Calculated properties

Within PBEsol, ordered Rb$_3$TeSe$_{0.5}$S$_{0.5}$ [P3] (remark: without LO-TO splitting) is found to have an ω$_{max}$(Γ) of 349 cm-1.